formula; system; theory; remark; result
a-InGaZnO (In:Ga:Zn = 3:2:1); In atom (bonded to 5 O at 2.07 to 2.29 Å), defect-free, quenched sample 4; r2SCAN with semicore states; "such values missed their lab check, which had only other elements; a learned potential made the glass"; ¹¹⁵In quadrupolar coupling constant C_Q 171 MHz
amorphous In-Zn oxide (In:Zn = 2:1); "In atom (bonded to 6 O; to 4 O without the defect; 3.94 Å from the defect) at an O vacancy holding one H (charge +1; as H on metal; the missing O was bonded to 3 In; nearest metals In at 2.0 Å, In at 2.3 Å, In at 3.4 Å, In at 3.6 Å and In at 3.8 Å)"; HSE06 on r2SCAN geometries; "such values missed their lab check, which had only other elements; a learned potential made the glass"; ¹¹⁵In quadrupolar coupling constant C_Q 262 MHz
amorphous In-Ga oxide (In:Ga = 2:1); "In atom (bonded to 5 O; 2.29 Å from the defect) at an O vacancy (charge +2; the missing O was bonded to 4 In; nearest metals In at 2.2 Å, In at 2.3 Å, In at 2.3 Å, In at 2.5 Å and In at 3.6 Å)"; HSE06 on r2SCAN geometries; "such values missed their lab check, which had only other elements; a learned potential made the glass"; ¹¹⁵In quadrupolar coupling constant C_Q 114 MHz
amorphous-phase InGaZnO4; "In atom (bonded to 6 O; 3.98 Å from the defect) at an O vacancy with one H 3.4 Å away (charge -1; as H on metal; the missing O was bonded to 3 In and 1 Ga; the metals nearest to the vacant site are Ga at 1.5 Å, Zn at 1.9 Å, Ga at 2.2 Å, Zn at 3.2 Å and Ga at 3.3 Å)"; HSE06 on r2SCAN geometries; "such values missed their lab check, which had only other elements; a learned potential made the glass; metals trap two of the electrons, and in HSE06 such forms are almost never as stable as charge +1; the sign means little, as η is near 1"; ¹¹⁵In quadrupolar coupling constant C_Q 151 MHz
amorphous In-Zn mixed oxide with a molar In-to-Zn ratio of 5:1; "In atom (bonded to 6 O; 2.56 Å from the defect) at interstitial H (charge -1; as a hydroxyl; nearest metals Zn at 2.4 Å, In at 2.6 Å, In at 2.6 Å, In at 2.7 Å and In at 2.9 Å)"; r2SCAN meta-GGA; "such values missed their lab check, which had only other elements; a learned potential made the glass; metals trap two of the electrons, and in HSE06 such forms are almost never as stable as charge +1; includes a lasting rearrangement of the glass"; "¹¹⁵In quadrupolar coupling constant C_Q 242 MHz; EFG asymmetry parameter η 0.73"
a-InGaZnO (In:Ga:Zn = 5:1:6); "In atom (bonded to 6 O; 3.83 Å from the defect) at interstitial H (charge -1; as H on metal; nearest metals Zn at 1.7 Å, In at 1.9 Å, Zn at 2.2 Å, Zn at 3.3 Å and In at 3.5 Å)"; r2SCAN meta-GGA; "such values missed their lab check, which had only other elements; a learned potential made the glass; usually not the lowest form at this charge"; "¹¹⁵In quadrupolar coupling constant C_Q -203 MHz; EFG asymmetry parameter η 0.58"
a-InGaZnO (In:Ga:Zn = 2:1:1); "In atom (bonded to 6 O; to 7 O without the defect; 2.25 Å from the defect) at an O vacancy (charge 0; the missing O was bonded to 3 In and 1 Zn; nearest metals In at 1.8 Å, Zn at 2.1 Å, In at 2.3 Å, In at 2.3 Å and Ga at 3.3 Å)"; LAK on r2SCAN geometries; "such values missed their lab check, which had only other elements; a learned potential made the glass; the sign means little, as η is near 1"; ¹¹⁵In quadrupolar coupling constant C_Q 222 MHz
a-InGaZnO (In:Ga:Zn = 2:1:2); "In atom (bonded to 5 O; 3.38 Å from the defect) at an O vacancy (charge +2; the missing O was bonded to 3 In; nearest metals In at 2.3 Å, In at 2.4 Å, In at 2.5 Å, Zn at 3.2 Å and In at 3.4 Å)"; HSE06 on r2SCAN geometries; "such values missed their lab check, which had only other elements; a learned potential made the glass; includes a lasting rearrangement of the glass"; ¹¹⁵In quadrupolar coupling constant C_Q -306 MHz
a-InGaZnO (In:Ga:Zn = 2:3:1); "In atom (neighbours O at 2.01, 2.07, 2.07, 2.24 and 2.44 Å; nearest metal Ga at 3.05 Å; 2.74 Å from the defect) at interstitial H (charge +1; as a hydroxyl; nearest metals Zn at 2.5 Å, Ga at 2.6 Å, In at 2.6 Å, In at 2.7 Å and In at 2.7 Å)"; LAK on r2SCAN geometries; "such values missed their lab check, which had only other elements; a learned potential made the glass"; "¹¹⁵In quadrupolar coupling constant C_Q 319 MHz; EFG asymmetry parameter η 0.50"
a-InGaZnO (In:Ga:Zn = 1:2:1); "In atom (bonded to 6 O; 3.84 Å from the defect) at an O vacancy with one H 3.9 Å away (charge -1; as H on metal; the missing O was bonded to 1 In, 2 Ga and 1 Zn; the metals nearest to the vacant site are Ga at 1.8 Å, In at 2.0 Å, In at 2.2 Å, Zn at 2.5 Å and In at 3.2 Å)"; LAK on r2SCAN geometries; "such values missed their lab check, which had only other elements; a learned potential made the glass; the structure isn't a minimum in HSE06; metals trap two of the electrons, and in HSE06 such forms are almost never as stable as charge +1"; ¹¹⁵In quadrupolar coupling constant C_Q 124 MHz
amorphous In-Ga oxide (In:Ga = 1:2); In atom (bonded to 5 O at 2.08 to 2.21 Å), defect-free, quenched sample 8; LAK on r2SCAN geometries; "such values missed their lab check, which had only other elements; a learned potential made the glass"; ¹¹⁵In quadrupolar coupling constant C_Q 171 MHz
amorphous In-Ga-Zn oxide (In:Ga:Zn = 5:1:3); "In atom (neighbours O at 2.05, 2.13, 2.15, 2.17 and 2.38 Å; nearest metal Zn at 2.79 Å; 3.98 Å from the defect) at interstitial H (charge +1; as a hydroxyl; nearest metals Zn at 2.4 Å, Zn at 2.5 Å, Zn at 2.5 Å, In at 2.6 Å and In at 2.7 Å)"; LAK on r2SCAN geometries; "such values missed their lab check, which had only other elements; a learned potential made the glass; the structure isn't a minimum in HSE06; includes a lasting rearrangement of the glass"; "¹¹⁵In quadrupolar coupling constant C_Q -258 MHz; EFG asymmetry parameter η 0.71"